Simulation summary

According to LAK, Li<sub>4</sub>SnPbS<sub>4</sub>Se<sub>2</sub> (Cm, monoclinic) has an electron band mass of 0.81 m₀.
At the PET-OMat-S (machine-learned potential) level, the point defect V<sub>Mg</sub>[0] in MgMn<sub>2</sub>Pd<sub>5</sub> (I4/mmm, tetragonal) (32-atom supercell, elemental reference states) shows a defect formation enthalpy ΔH<sub>f</sub> of 2.94 eV.
According to hybrid DFT (HSE06), the (101) facet of Au<sub>2</sub>Zn<sub>2</sub>In (I4/mmm, tetragonal) (10.7 Å thick layer) has a calculated band gap of 0.00 eV.
According to DFT (r2SCAN), the point defect Cu<sub>Mn</sub> in TiMoMn<sub>4</sub> (F-43m, cubic) (on 1 of 16 sublattice sites) has a ΔE<sub>sub</sub> of 0.17 eV.
According to DFT-PBEsol, Ti<sub>3</sub>Co<sub>2</sub> (P4/mmm, tetragonal) has an E<sub>f</sub> of -0.34 eV atom⁻¹.
At the hybrid DFT (HSE06) level, Cu<sub>2</sub>AgIn<sub>2</sub>Sn (P-4m2, tetragonal) shows an atomic volume of 20.4 Å³ per atom.
According to hybrid DFT (HSE06), the (110) facet of Sr<sub>5</sub>CaZn<sub>4</sub> (P4/mmm, tetragonal) (8.2 Å thick layer) has a vacuum work function of 2.71 eV.
According to hybrid DFT (HSE06), the point defect V<sub>Al</sub>[0] in ScAuAl (P-62c, hexagonal) (36-atom supercell, elemental reference states) (remark: doubtful: it includes the strain energy of another functional's geometry) has a defect formation enthalpy ΔH<sub>f</sub> of 2.12 eV.
According to DFT (r2SCAN), the (100) facet of Ti<sub>2</sub>CoIn (C2/m, monoclinic) (12.3 Å thick layer) has an average nearest-neighbor distance ⟨d<sub>NN</sub>⟩ of 2.436 Å, a distance between the top and bottom atomic planes of the slab of 11.55 Å and a min. internuclear distance of 2.174 Å.
According to DFT (r2SCAN), a (101) film of TaAu (about 12 Å thick ({111} on the underlying cubic axes), with Zr for the outermost Ta) has a vacuum work function of 4.20 eV.
According to DFT (r2SCAN), the point defect V<sub>Zn</sub>[0] (site 1 of 2) in CaAu<sub>6</sub>Zn<sub>6</sub> (C2/m, monoclinic) (supercell of 26 atoms) has a mean outward NN displacement Δr around the defect of -0.036 Å and a displacement d<sub>max</sub> of the most displaced host atom of 0.146 Å.
According to MACE-MPA-0 (machine-learned potential), the point defect V<sub>Ni</sub>[0] in Fe<sub>4</sub>Co<sub>2</sub>PtNi (P4/mmm, tetragonal) (32-atom supercell, elemental reference states) has a defect formation enthalpy ΔH<sub>f</sub> of 1.84 eV.